DFT results

- Pt$_6$MoZn (P4/mmm, #123): PBEsol compression modulus 267 GPa
- ZrTi2S5Se (P3m1): HSE06+D3(BJ) compression modulus 48 GPa
- PdNi$_3$V$_8$ (C2/m, #12): SevenNet-0 (machine-learned potential) compression modulus 196 GPa
- CdZnH$_2$O$_2$F$_2$ (Pm, #6): PBEsol compression modulus 98 GPa